Calculations on orthorhombic Cs2ThF6 in Immm with DFT-r2SCAN yield a rms displacement along one axis at 0 K (Cs) of 0.047 Å, a rms displacement along one axis at 0 K (Th) of 0.032 Å and a rms displacement along one axis at 0 K (F) of 0.071 Å.
Calculations on CoMn2TiO6 in R3 with r2SCAN+U yield a rms displacement along one axis at 0 K (Co) of 0.041 Å, a rms displacement along one axis at 0 K (Mn) of 0.039 Å, a rms displacement along one axis at 0 K (Ti) of 0.039 Å and a rms displacement along one axis at 0 K (O) of 0.054 Å.
Calculations on cubic MgCo2O4 in Fd-3m with r2SCAN+U yield a rms displacement along one axis at 0 K (Mg) of 0.047 Å, a rms displacement along one axis at 0 K (Co) of 0.032 Å and a rms displacement along one axis at 0 K (O) of 0.048 Å.
Calculations on rhombohedral Ag4SnP10 in R3m with DFT-r2SCAN yield a rms displacement along one axis at 0 K (Ag) of 0.044 Å, a rms displacement along one axis at 0 K (Sn) of 0.040 Å and a rms displacement along one axis at 0 K (P) of 0.048 Å.